Relaxed structures from a DFT study of interstitial Ag at the S core of the 30° Shockley partial in ZnS (F-43m)

They can include metastable forms and reference structures, such as a clean host or a free molecule. Learned potentials proposed many of the starting structures, and made any amorphous part.

The defect in the dipole's cell (AgS288Zn288, charge +1), relaxed in r2SCAN:
577
Lattice="20.4859 -18.6917 0.9476 19.2474 18.6917 -1.1336 0 0 15.2456" pbc="T T T"
Zn 12.667 9.676 -0.462
Zn 25.899 9.761 -0.525
S 12.691 12.033 -0.462
S 25.894 12.071 -0.485
S 21.554 5.835 -0.363
Zn 17.107 6.578 -0.364
Zn 23.732 6.638 -0.423
S 17.098 8.918 -0.399
S 23.711 8.957 -0.441
Zn 19.299 9.706 -0.394
S 19.313 12.042 -0.376
Zn 14.909 12.794 -0.39
Zn 21.514 12.841 -0.403
Zn 21.618 3.51 -0.277
S 21.549 15.172 -0.339
Zn 17.177 15.932 -0.304
S 24.031 -0.4 -0.073
Zn 19.639 0.391 -0.078
Zn 26.158 0.442 -0.104
S 17.481 -0.404 -0.045
Zn 13.013 0.336 -0.005
S 22.012 -3.501 0.094
Zn 17.581 -2.732 0.108
Zn 24.204 -2.738 0.115
S 15.414 -3.529 0.196
S 28.752 -3.445 0.219
S 10.978 -0.564 0.161
Zn 15.453 -5.847 0.262
Zn 28.738 -5.831 0.306
S 13.282 -6.677 0.388
Zn 11.044 -2.775 0.453
Zn 30.991 -2.78 0.54
Zn 8.852 -5.852 0.56
S 8.84 -3.552 0.644
S 35.441 -3.55 0.625
Zn 4.508 -2.711 0.745
S 31.18 -0.403 0.808
S 37.769 -0.417 0.754
Zn 35.602 0.379 0.801
S 4.568 -0.376 0.855
Zn 2.406 0.413 0.913
Zn 9.083 0.353 0.922
S 35.743 2.707 0.984
Zn 4.818 3.526 1.084
Zn 31.469 3.599 1.114
S 9.306 2.699 1.183
S 31.446 5.893 1.184
Zn 7.11 6.609 1.234
Zn 29.256 0.627 1.317
S 29.254 2.872 1.348
Zn 11.566 3.376 1.439
S 11.557 5.76 1.403
Zn 27.02 6.688 1.356
S 27.011 8.99 1.369
Zn 24.807 12.867 1.43
S 18.24 5.82 1.548
S 24.853 5.859 1.48
Zn 13.764 6.544 1.49
Zn 20.43 6.608 1.54
S 13.774 8.901 1.45
S 20.411 8.938 1.51
Zn 15.982 9.678 1.503
Zn 22.604 9.737 1.469
S 16.006 12.024 1.516
S 22.608 12.062 1.495
Zn 18.215 12.812 1.533
S 16.121 2.702 1.602
S 22.739 2.72 1.638
Zn 18.305 3.486 1.632
Zn 24.889 3.546 1.557
S 18.258 15.151 1.596
Zn 20.468 15.957 1.574
S 20.752 -0.4 1.84
S 27.327 -0.384 1.831
Zn 16.34 0.373 1.837
Zn 22.911 0.398 1.819
S 14.199 -0.423 1.901
S 23.075 -15.944 2.021
S 18.704 -3.511 2.018
S 25.36 -3.486 2.04
Zn 20.884 -2.731 1.992
Zn 18.703 -15.175 2.057
S 18.761 -12.845 2.129
S 25.369 -12.823 2.108
Zn 20.968 -12.052 2.098
S 20.987 -9.717 2.121
Zn 23.191 -8.941 2.122
S 23.187 -6.598 2.092
Zn 18.754 -5.839 2.098
Zn 25.39 -5.84 2.126
Zn 27.568 -2.753 2.088
Zn 14.277 -2.738 2.092
Zn 14.414 -12.054 2.216
S 27.619 -9.726 2.184
Zn 16.591 -8.947 2.174
S 16.568 -6.628 2.162
S 29.85 -6.61 2.229
S 14.399 -9.747 2.261
Zn 29.836 -8.981 2.277
Zn 12.169 -5.9 2.297
S 12.15 -3.615 2.307
Zn 9.97 -8.943 2.396
S 9.957 -6.64 2.447
Zn 32.075 -5.888 2.387
S 32.112 -3.524 2.448
Zn 34.353 -2.777 2.534
S 5.58 -3.505 2.636
Zn 7.793 -2.702 2.563
S 7.816 -0.384 2.719
S 34.483 -0.428 2.697
Zn 32.355 0.424 2.737
Zn 38.868 0.391 2.67
S 1.306 -0.395 2.808
Zn 5.682 0.419 2.759
Zn 34.697 3.518 2.901
S 32.481 2.733 3.004
S 5.918 2.753 2.989
Zn 8.178 3.47 3.07
S 8.212 5.828 3.146
Zn 30.349 6.674 3.106
S 10.454 8.919 3.248
Zn 28.119 3.64 3.267
S 28.141 5.926 3.251
Zn 10.443 6.551 3.29
Zn 12.668 9.676 3.348
Zn 25.899 9.761 3.284
S 12.691 12.033 3.349
S 25.894 12.072 3.324
S 12.76 2.667 3.387
S 14.907 5.799 3.407
S 21.553 5.834 3.448
Zn 17.107 6.578 3.446
Zn 23.732 6.638 3.388
S 17.098 8.918 3.412
S 23.711 8.957 3.37
Zn 19.298 9.706 3.417
S 19.312 12.041 3.435
Zn 14.91 12.794 3.422
Zn 21.513 12.84 3.406
S 26.009 2.747 3.469
Zn 14.955 3.453 3.481
Zn 21.616 3.509 3.534
S 21.545 15.172 3.471
Zn 17.178 15.932 3.509
S 19.444 2.714 3.552
S 24.032 -0.4 3.742
Zn 19.631 0.389 3.728
Zn 26.159 0.442 3.71
S 17.471 -0.406 3.75
Zn 13.002 0.337 3.76
Zn 21.986 -15.164 3.929
S 22.014 -3.501 3.91
Zn 17.579 -2.732 3.914
Zn 24.205 -2.739 3.929
S 10.958 -0.554 3.872
S 19.774 -15.966 3.957
S 22.058 -12.828 4
Zn 17.682 -12.057 4.044
Zn 24.271 -12.049 4.012
S 24.301 -9.705 4.031
Zn 19.884 -8.944 4.03
S 19.868 -6.612 4.007
S 26.525 -6.587 4.043
Zn 22.063 -5.839 3.993
S 15.412 -3.531 3.994
S 28.752 -3.444 4.031
S 15.48 -12.855 4.114
S 17.685 -9.731 4.076
Zn 26.514 -8.945 4.079
Zn 15.454 -5.848 4.069
Zn 28.738 -5.83 4.117
Zn 13.294 -8.977 4.175
S 13.28 -6.674 4.19
Zn 11.038 -2.765 4.21
S 11.081 -9.716 4.288
Zn 8.852 -5.852 4.364
S 8.839 -3.55 4.447
S 35.441 -3.55 4.438
Zn 30.992 -2.78 4.351
Zn 4.502 -2.711 4.547
S 31.181 -0.403 4.62
S 37.77 -0.418 4.57
Zn 35.604 0.378 4.615
S 4.563 -0.375 4.652
Zn 2.4 0.414 4.719
Zn 9.06 0.362 4.653
S 35.745 2.706 4.797
Zn 4.813 3.529 4.887
Zn 31.47 3.602 4.926
S 9.303 2.697 4.989
S 31.447 5.896 4.997
Zn 7.106 6.616 5.038
Zn 29.258 0.629 5.129
S 29.255 2.874 5.16
Zn 11.563 3.38 5.237
S 11.556 5.76 5.214
Zn 27.02 6.689 5.168
S 27.011 8.993 5.181
Zn 24.804 12.863 5.238
S 24.852 5.859 5.291
Zn 13.764 6.544 5.299
S 13.774 8.901 5.262
S 20.411 8.938 5.322
Zn 15.983 9.679 5.314
Zn 22.604 9.736 5.28
S 16.007 12.025 5.328
S 22.607 12.062 5.306
Zn 18.216 12.812 5.345
S 16.121 2.704 5.412
S 22.737 2.72 5.449
Zn 18.307 3.487 5.443
Zn 24.887 3.546 5.369
S 18.24 5.821 5.36
Zn 20.431 6.608 5.351
S 18.261 15.152 5.409
Zn 20.471 15.958 5.388
S 27.329 -0.383 5.644
Zn 16.349 0.377 5.634
Zn 22.904 0.397 5.63
S 14.207 -0.429 5.672
S 20.742 -0.399 5.65
S 23.073 -15.943 5.831
S 18.696 -3.508 5.83
Zn 20.879 -2.731 5.804
Zn 18.704 -15.176 5.871
S 18.763 -12.846 5.942
S 25.367 -12.821 5.918
Zn 20.969 -12.053 5.911
S 20.988 -9.718 5.934
Zn 23.192 -8.941 5.935
S 23.189 -6.599 5.904
Zn 18.751 -5.837 5.91
Zn 25.392 -5.84 5.938
S 25.361 -3.486 5.853
Zn 27.569 -2.752 5.9
Zn 14.292 -2.744 5.889
Zn 14.412 -12.044 6.03
S 27.618 -9.721 5.994
Zn 16.589 -8.942 5.987
S 16.562 -6.621 5.976
S 29.85 -6.61 6.04
S 14.394 -9.736 6.077
Zn 29.836 -8.98 6.087
Zn 12.169 -5.91 6.096
S 12.154 -3.617 6.072
Zn 9.969 -8.94 6.206
Zn 32.076 -5.887 6.198
S 9.954 -6.634 6.257
S 32.112 -3.524 6.259
Zn 34.353 -2.777 6.346
S 5.569 -3.507 6.444
Zn 7.775 -2.722 6.357
S 7.784 -0.387 6.469
S 34.483 -0.429 6.509
Zn 32.355 0.425 6.548
Zn 38.876 0.39 6.484
S 1.317 -0.394 6.625
Zn 5.645 0.431 6.56
Zn 34.697 3.519 6.712
S 32.482 2.734 6.815
S 5.913 2.757 6.797
Zn 8.165 3.494 6.859
Zn 30.35 6.681 6.918
S 8.209 5.84 6.953
Zn 28.119 3.643 7.078
S 28.142 5.929 7.062
Zn 10.444 6.553 7.1
S 10.454 8.919 7.06
Zn 25.9 9.765 7.096
S 25.894 12.078 7.135
S 12.762 2.669 7.197
S 14.906 5.801 7.219
Zn 23.732 6.639 7.2
S 17.098 8.919 7.224
S 23.713 8.959 7.181
Zn 12.668 9.677 7.159
Zn 19.299 9.707 7.229
S 12.691 12.033 7.161
S 19.314 12.043 7.247
Zn 14.91 12.794 7.233
Zn 21.516 12.842 7.219
S 26.009 2.748 7.28
Zn 14.963 3.459 7.293
Zn 21.615 3.509 7.345
S 21.553 5.834 7.26
Zn 17.109 6.579 7.258
S 21.552 15.174 7.285
Zn 17.179 15.932 7.321
S 10.939 -0.543 7.434
S 19.441 2.714 7.364
Zn 13.056 0.352 7.52
Zn 19.62 0.388 7.54
Zn 26.158 0.444 7.521
S 17.454 -0.402 7.564
S 24.031 -0.4 7.552
Zn 21.989 -15.165 7.742
S 22.013 -3.501 7.72
Zn 17.572 -2.73 7.727
Zn 24.204 -2.738 7.74
S 19.777 -15.967 7.769
S 22.06 -12.829 7.813
Zn 24.272 -12.05 7.825
S 24.302 -9.706 7.844
Zn 19.885 -8.944 7.841
S 19.868 -6.611 7.817
Zn 22.063 -5.839 7.804
S 15.395 -3.517 7.813
S 28.752 -3.444 7.843
S 15.48 -12.853 7.924
Zn 17.683 -12.056 7.855
S 17.686 -9.729 7.886
Zn 26.514 -8.945 7.893
S 26.526 -6.587 7.855
Zn 15.449 -5.839 7.883
Zn 28.738 -5.83 7.929
Zn 11.032 -2.814 7.945
Zn 13.29 -8.955 7.991
S 13.267 -6.646 8.011
S 11.08 -9.707 8.1
Zn 8.85 -5.849 8.174
S 35.442 -3.55 8.249
S 8.834 -3.535 8.249
Zn 30.992 -2.78 8.163
Zn 8.914 0.418 8.345
Zn 4.508 -2.709 8.366
S 31.18 -0.402 8.431
S 37.772 -0.418 8.381
Zn 35.605 0.378 8.426
S 4.59 -0.373 8.48
Zn 2.418 0.411 8.539
S 35.745 2.706 8.607
Zn 4.816 3.527 8.706
Zn 31.47 3.603 8.737
S 9.292 2.707 8.779
S 31.447 5.897 8.807
Zn 29.256 0.63 8.94
Zn 7.107 6.615 8.856
S 29.255 2.874 8.971
S 11.554 5.755 9.027
Zn 27.021 6.694 8.979
S 27.013 8.998 8.992
Zn 11.567 3.381 9.051
S 24.854 5.862 9.102
Zn 13.764 6.544 9.112
S 13.773 8.899 9.073
S 20.412 8.939 9.133
Zn 15.982 9.678 9.126
Zn 22.605 9.739 9.092
S 16.007 12.024 9.139
S 22.612 12.066 9.118
Zn 24.81 12.87 9.054
S 16.117 2.705 9.226
Zn 24.887 3.547 9.18
S 18.239 5.821 9.171
Zn 20.431 6.609 9.163
Zn 18.216 12.812 9.156
S 18.262 15.151 9.22
Zn 20.472 15.958 9.2
S 22.738 2.72 9.26
Zn 18.307 3.487 9.256
Zn 22.903 0.398 9.44
S 14.164 -0.404 9.515
S 20.741 -0.4 9.457
S 27.328 -0.383 9.454
Zn 16.336 0.378 9.453
S 23.077 -15.945 9.643
S 18.694 -3.508 9.639
Zn 20.878 -2.731 9.613
Zn 18.705 -15.176 9.682
S 25.369 -12.823 9.731
Zn 20.969 -12.053 9.722
S 20.989 -9.718 9.745
Zn 23.192 -8.941 9.747
S 23.189 -6.599 9.715
Zn 18.751 -5.837 9.72
S 25.361 -3.486 9.664
Zn 27.568 -2.752 9.711
Zn 14.277 -2.736 9.715
S 18.763 -12.846 9.753
Zn 14.412 -12.043 9.839
S 27.618 -9.723 9.806
Zn 16.59 -8.941 9.796
S 16.562 -6.619 9.783
Zn 25.392 -5.84 9.75
Ag 11.011 -0.46 9.783
S 14.395 -9.734 9.882
Zn 29.836 -8.98 9.9
S 29.85 -6.61 9.852
Zn 12.157 -5.862 9.92
S 12.105 -3.547 9.915
Zn 9.971 -8.929 10.018
Zn 32.076 -5.887 10.01
S 9.952 -6.62 10.069
S 32.112 -3.524 10.07
Zn 34.353 -2.777 10.157
Zn 7.792 -2.699 10.187
S 5.587 -3.497 10.258
S 7.865 -0.365 10.325
S 34.482 -0.429 10.32
Zn 38.877 0.39 10.294
S 1.318 -0.395 10.434
Zn 5.695 0.415 10.396
Zn 32.354 0.425 10.359
Zn 34.697 3.519 10.522
S 5.919 2.75 10.61
S 32.482 2.734 10.625
Zn 8.169 3.477 10.687
Zn 30.349 6.681 10.727
S 8.211 5.83 10.764
Zn 28.118 3.643 10.889
S 28.142 5.929 10.873
Zn 10.442 6.551 10.917
S 10.454 8.918 10.871
Zn 25.9 9.765 10.909
S 25.895 12.078 10.949
S 12.759 2.671 11.02
S 14.906 5.803 11.032
Zn 23.732 6.64 11.011
S 17.098 8.92 11.035
S 23.713 8.96 10.992
Zn 12.668 9.676 10.972
Zn 19.3 9.707 11.04
S 12.691 12.033 10.972
Zn 14.91 12.794 11.045
Zn 21.517 12.842 11.031
S 26.009 2.748 11.09
Zn 14.967 3.463 11.111
S 21.554 5.835 11.071
Zn 17.109 6.58 11.07
S 19.315 12.043 11.058
S 21.554 15.174 11.095
Zn 17.178 15.932 11.132
S 19.443 2.715 11.175
Zn 21.616 3.509 11.157
Zn 19.623 0.388 11.347
Zn 26.157 0.444 11.331
S 17.457 -0.402 11.37
S 24.03 -0.4 11.361
S 22.012 -3.501 11.53
Zn 17.57 -2.73 11.537
Zn 13.121 0.391 11.492
S 19.778 -15.967 11.58
Zn 21.991 -15.166 11.555
S 22.06 -12.83 11.624
Zn 24.273 -12.051 11.638
S 19.867 -6.611 11.627
Zn 22.062 -5.839 11.615
S 15.394 -3.519 11.619
Zn 24.203 -2.738 11.55
S 15.48 -12.853 11.732
Zn 17.683 -12.055 11.665
S 17.686 -9.729 11.695
S 24.302 -9.706 11.655
Zn 19.884 -8.943 11.652
Zn 26.515 -8.947 11.706
S 26.526 -6.588 11.667
Zn 15.448 -5.841 11.692
Zn 28.738 -5.831 11.74
S 28.752 -3.445 11.654
Zn 13.29 -8.958 11.793
S 13.267 -6.65 11.807
S 11.08 -9.708 11.909
Zn 11.045 -2.83 11.928
Zn 8.851 -5.847 11.996
Zn 30.991 -2.78 11.974
S 35.442 -3.55 12.06
S 8.835 -3.536 12.075
S 11.064 -0.533 12.124
Zn 4.513 -2.71 12.182
S 31.18 -0.402 12.241
S 37.771 -0.418 12.19
Zn 35.604 0.378 12.236
S 4.588 -0.375 12.289
Zn 2.419 0.411 12.346
Zn 8.965 0.389 12.338
S 35.745 2.706 12.417
Zn 4.821 3.524 12.521
Zn 31.469 3.602 12.547
S 9.294 2.71 12.605
S 31.446 5.896 12.617
Zn 29.256 0.629 12.75
Zn 7.111 6.607 12.67
S 29.254 2.873 12.781
S 11.554 5.758 12.839
Zn 27.02 6.69 12.79
S 27.011 8.993 12.804
Zn 11.562 3.379 12.887
S 24.852 5.86 12.914
Zn 13.763 6.544 12.928
S 13.774 8.9 12.885
S 20.412 8.939 12.944
Zn 15.982 9.678 12.938
Zn 22.605 9.738 12.904
S 22.61 12.063 12.93
Zn 24.808 12.867 12.869
S 16.125 2.705 13.039
Zn 24.887 3.546 12.991
S 18.241 5.823 12.983
Zn 20.432 6.609 12.974
S 16.007 12.024 12.951
Zn 18.216 12.812 12.967
S 18.261 15.151 13.031
Zn 20.472 15.958 13.01
S 22.738 2.72 13.071
Zn 18.31 3.491 13.068
Zn 22.903 0.397 13.25
S 20.742 -0.399 13.268
S 27.328 -0.384 13.265
Zn 16.38 0.381 13.286
S 18.694 -3.508 13.447
Zn 20.877 -2.73 13.424
S 14.242 -0.423 13.376
S 23.079 -15.945 13.455
Zn 18.705 -15.176 13.492
S 25.37 -12.825 13.542
Zn 20.969 -12.053 13.533
S 23.188 -6.599 13.526
Zn 18.75 -5.837 13.53
S 25.36 -3.486 13.474
Zn 27.568 -2.752 13.522
Zn 14.29 -2.75 13.54
S 18.763 -12.846 13.563
Zn 14.412 -12.045 13.648
S 20.988 -9.718 13.556
S 27.619 -9.728 13.618
Zn 16.588 -8.942 13.606
Zn 23.192 -8.942 13.558
S 16.561 -6.621 13.593
Zn 25.391 -5.84 13.561
S 14.394 -9.736 13.688
Zn 29.836 -8.982 13.711
S 29.85 -6.611 13.663
Zn 12.174 -5.914 13.743
Zn 9.969 -8.939 13.831
Zn 32.075 -5.888 13.821
S 12.163 -3.629 13.775
S 9.955 -6.634 13.881
S 32.112 -3.525 13.882
Zn 34.352 -2.777 13.968
Zn 7.793 -2.694 14.017
S 5.583 -3.504 14.073
S 34.482 -0.429 14.13
Zn 38.875 0.39 14.103
S 1.315 -0.394 14.242
S 7.82 -0.38 14.186
Zn 5.683 0.415 14.213
Zn 32.353 0.424 14.17
Zn 34.696 3.518 14.332
S 32.481 2.733 14.436
S 5.918 2.752 14.425
Zn 8.175 3.466 14.515
Zn 30.349 6.674 14.539
S 8.212 5.825 14.581
Zn 28.118 3.64 14.7
S 28.141 5.926 14.684
Zn 10.442 6.551 14.729
S 10.453 8.919 14.682
S 12.758 2.661 14.824
S 14.906 5.798 14.842
S 26.009 2.747 14.902
Zn 14.954 3.452 14.921
S 19.446 2.716 14.987
S 19.777 -15.967 15.391
Zn 21.99 -15.166 15.365
S 22.06 -12.829 15.434
Zn 24.273 -12.052 15.448
S 19.867 -6.612 15.437
Zn 22.062 -5.839 15.425
S 15.479 -12.855 15.543
Zn 17.682 -12.056 15.476
S 17.685 -9.73 15.505
S 24.302 -9.707 15.466
Zn 19.883 -8.944 15.462
Zn 26.515 -8.948 15.516
S 26.525 -6.589 15.477
Zn 13.295 -8.979 15.612
S 11.08 -9.715 15.721
